Computed values

r2SCAN gives oxygen-site sulfur (6-fold site) in orthorhombic CsNaO3Ti (Cmcm) (substitution level 1/18) (remark: doubtful: it relaxed to a cell whose proportions differ from the given one's by over 8%) a substitution energy of 2.91 eV.
PBEsol predicts that indium-site aluminum (site 1 of 3) in hexagonal Ag2In (P-6m2) (substitution level 1/16) has a substitution energy of -0.10 eV.
r2SCAN predicts that hafnium-site tantalum in trigonal Cu2HfP2 (P-3m1) (substitution level 1/6) has a substitution energy of 2.14 eV.
SCAN+rVV10 gives vanadium-site gold in scheelite-type O4VY (I41/a) (substitution level 1/4) (remark: doubtful: it includes the strain energy of another functional's geometry) a substitution energy of 12.37 eV.
PET-OMat-S (machine-learned potential) predicts that Cu substituting for Ir in Ti6IrBi (Pm-3) (1 in 4) has a substitution energy of 2.01 eV.
HSE06 predicts that Nb substituting for Ta in TaAu4 (I4/mmm) (1 in 5) has a substitution energy of -0.17 eV.
PET-MAD-S 1.6+D3(BJ) (machine-learned potential) predicts that tin-site copper in tetragonal Mg3Se4Sn (I-42m) (substitution level 1/5) has a substitution energy of -0.56 eV.
PBEsol gives Cl substituting for Br (site 1 of 3) in KTl4Br5 (Immm) (1 in 15) (remark: doubtful: it relaxed to a cell whose proportions differ from the given one's by over 8%) a substitution energy of -0.16 eV.
r²SCAN+rVV10 predicts that chromium-site vanadium in scheelite-type CrO4Sr (substitution level 1/4) has a substitution energy of -0.11 eV.
MACE-MPA-0 (machine-learned potential) gives V substituting for Cu in CuCNS (P63mc) (1 in 8) a substitution energy of 0.45 eV.
r2SCAN predicts that oxygen-site phosphorus (5-fold site) in monoclinic Li3O4Ta (P2/c) (substitution level 1/16) (remark: doubtful: it includes the strain energy of another functional's geometry) has a substitution energy of 7.69 eV.
PBEsol predicts that bismuth-site tin in tetragonal AsBiCa2 (P4/mmm) (substitution level 1/8) has a substitution energy of 0.24 eV.
HSE06 predicts that nitrogen-site carbon (site 2 of 2) in trigonal NTaW (P31m) (substitution level 1/9) has a substitution energy of 0.41 eV.
r2SCAN predicts that palladium-site iron (site 3 of 4) in tetragonal HfPd9Zn2 (P4/mmm) (substitution level 1/18) has a substitution energy of -0.11 eV.
r2SCAN gives nickel-site rhenium in cubic NiSi2 (Fm-3m) (substitution level 1/8) a substitution energy of 1.17 eV.
LDA predicts that W substituting for Mo (site 3 of 4) in TaMo4Se10 (P1) (1 in 8) (remark: doubtful: it includes the strain energy of another functional's geometry) has a substitution energy of 0.37 eV.